Within r2SCAN+rVV10, a free-standing (0001) film of 6 cation layers cut from wurtzite (P63mc) GaN (2×2 cell, with 1 × (Cl⁻ added on the positive face and H⁺ added on the negative face) per 35 Å² cell) (remark: not checked against measurements; without spin, though a triplet is lower in r2SCAN+rVV10; it may have no barrier to the lower form; only metastable) is found to have a mean bond length of nitrogen with 3 cation neighbours on the negatively polarised face of 1.87 Å, an avg. N Bader charge (bound to 3 cations, negative polar face) of -1.45 e, an average cation–NH bond length for 3-fold coordinated NH on the negative polar surface of 1.95 Å and a mean q_Bader of NH bound to 3 cations (P− surface) of -1.06 e.

Within r2SCAN with HSE06 band edges, Ba on Zr's site in ZrSiO4 (space group I41/amd) (remark: a further charge may be stable) is found to have a most positive stable charge of 0.00 e and a lowest stable charge state q of -2 e.

Within PBE0-D3(BJ)/SMD//B3LYP-D4, the aqueous cleavage of the Si-O bond of Si(CH3)2-O in the ring Si(CH3)2O(SiH2O) (a cluster model of a low-k organosilicate) by F⁻ (with 3 extra explicit water molecules and 1 M etchant, via an associative route) (remark: this method missed its lab check) is found to have a Gibbs free energy of the first transition state (Si-F bond formation) relative to the separated reactants at 25 °C of 40.3 kJ mol⁻¹, a free energy of the adduct intermediate relative to the isolated reactants at 25 °C of 11.8 kJ mol⁻¹, a ΔG_TS2 relative to the free reactants (Si-O breaking, T = 25 °C) of 16.2 kJ mol⁻¹ and a product-complex free energy at 25 °C, referenced to the free reactants of -57.6 kJ mol⁻¹.

aniline adsorbed on GaAs(110), with one OH on each top Ga and one H on each top As (intact molecule, surface coverage 0.74 nm^-2) was studied in ωB97M-V//r2SCAN+rVV10 (remark: not checked against measurements; the clean slab may have lower forms; a bond of the surface opens), where its adsorption energy (negative if bound) equals -0.81 eV.

Cu_Ti in tetragonal SrTiO3 (μ_tot(q = -1) = 2 μB, μ_tot(q = -2) = 1 μB) was studied in DD-r2SCAN (remark: depends on the cell's size; may include a distortion of the host itself; such values missed their lab check), where its vertical emission energy for radiative electron capture at charge state -1 equals 1.12 eV, its vertical defect-to-conduction-band transition energy, initial charge -2 equals 3.09 eV, its Eem for hole capture at q = -2 (vertical, if radiative) equals 0.66 eV and its vertical photoionization energy for hole emission from charge state -1 equals 2.63 eV.

The band of the bend of OH bonded to Si (mixed with the Si-O stretch of OH bonded to Si; motion of the slab's own bonds; 2 modes per cell) at the reacting site before the step O-H* + SiMe2(NMe2)2 → O-SiMe(NMe2)2* + CH4 on hydroxylated α-cristobalite SiO2(101) (single silanols, 4.9 OH/nm²) (cell area 1.6 nm²) was studied in rev-vdW-DF2 (remark: such values missed their lab check in r2SCAN+rVV10), where its mean harmonic wavenumber weighted by IR intensity equals 976 cm⁻¹.

the ligand exchange reaction [V(H2O)6]³⁺ + H3SiO4⁻ → [V(H3SiO4)(H2O)5]²⁺ + H2O in water (ligand, in any protonation state: silicate) was studied in ωB97M-V/C-PCM//B3LYP-D4 with no outer waters (remark: the same calculation in ωB97M-V/SMD missed its lab check), where its log₁₀ K_bind (25 °C) equals 32.5.

gaseous PbO (name: lead monoxide) was studied in binary-encounter-Bethe (BEB) theory on G0W0 levels//ωB97X-D3(BJ) (remark: not checked against measurements; too low, as an outer core shell is left out), where its k_ion (Maxwellian electrons, kBT = 2 eV) equals 3.7e-16 m³/s, its k_ion (Maxwellian electrons, kBT = 3 eV) equals 2.5e-15 m³/s, its k_ion (Maxwellian electrons, kBT = 5 eV) equals 1.3e-14 m³/s and its k_ion (Maxwellian electrons, kBT = 10 eV) equals 5.5e-14 m³/s.

Within r2SCAN+rVV10, a neutral B atom on Al's site in clean AlN(11-20) (1.07 nm² cell) is found to have an average bond length between B in the outermost atomic layer and its host neighbors of 1.49 Å, an average B–host bond length for B in the second atomic layer of 1.65 Å, an average bond length between B in the third atomic layer and its host neighbors of 1.67 Å, an average bond length between B and its host neighbors in the fourth atomic layer of 1.67 Å and a mean B-host bond length, fifth atomic layer of 1.67 Å.

Within PBE0-D3(BJ) on r2SCAN+rVV10 geometries, the reaction Si-H + H2S → Si-SH + H2 of one molecule with one Si-H bond in hydrogenated amorphous silicon, with 10% H (modelled as H12Si108) (at one 1.5 Å bond picked for a low product, with the attacked Si bonded to 1 H and 3 Si, and the leaving H to 1 Si) (remark: barely checked against measurements; a learned potential made the glass; other bonds change too; probably about 0.2 eV too low, to judge by coupled cluster on molecules; includes the molecule's move from another atom, where it may react more easily) is found to have an activation energy Ea from the lowest-energy pre-reaction state at the bond of 1.96 eV.

Ru(C6H6)(chd)* → Ru(cyclo[CCHCHCHCHCH])(chd)* + H* on Ru(10-15) with 5.9 CO/nm² preadsorbed (1.69 nm² cell, chd: 1,3-cyclohexadiene) was studied in rev-vdW-DF2, where its breaking C-H bond distance at the TS equals 1.60 Å, its ν‡ (magnitude of the imaginary frequency, fixed slab) equals 727 cm⁻¹, its net adsorbate charge at the transition state from Bader analysis equals -0.24 e and its ZPE correction to Ea,fwd equals -0.13 eV.

Within r2SCAN on r2SCAN+rVV10 geometries, the reaction Si-CH3 + HBr → Si-Br + CH4 of one molecule with one Si-CH3 bond in carbon-doped oxide (SiCOH) with one CH3 per Si (amorphous Si22C22O33H66 model) (avg. over 3 typical bond sites) (remark: the same calculation in r2SCAN+rVV10 missed its lab check on reaction energies; the glass is a bond-switching model) is found to have an E(reacted glass) + E(gas-phase by-product) − E(pristine glass) − E(gas-phase reactant) of -0.99 eV.

Within r2SCAN+rVV10, a nickel adatom on rhodium (111) (remark: this method missed its lab check on barriers; the slab's magnetism may be an artefact) is found to have a lowest hopping diffusion barrier of 0.187 eV.

the reactant complex of the gas-phase abstraction Ti(CH3)Cl3 + O → Ti(CH2)Cl3 + OH (triplet) was studied in PW6B95-D3(BJ)//ωB97X-D3(BJ) (remark: not checked against measurements), where its enthalpy relative to the separated reactants at 298 K equals -133.6 kJ mol⁻¹.

the reactant complex (RC) of the protolysis RuCl4(g) + HCOOH(g) → Ru(HCOO)Cl3(g) + HCl(g) (2S+1 = 1) was studied in ωB97X-D3(BJ), where its H–Cl distance (bond formed in the reaction) equals 2.23 Å and its Mayer bond order of the H–Cl bond formed in the reaction equals 0.09.

InSb (F-43m) with Y on 3.12% of the In sites (4.5×10²⁰ cm⁻³) (periodic array of neutral dopants, at the undoped r2SCAN+rVV10 lattice, no spin-orbit coupling) was studied in HSE06 on r2SCAN geometries (remark: not checked against measurements), where its mean position above Ev of the Y d level in the conduction band equals 1.83 eV, its lower edge of the resonant Y d level in the CB with respect to the VBM equals 1.83 eV, its Y d-level top in the CB (relative to VBM) equals 1.83 eV, its degree of filling of the Y d-derived band lying in the conduction band equals 0.0 % and its degree of localisation on Y of the Y d level in the conduction band equals 29 %.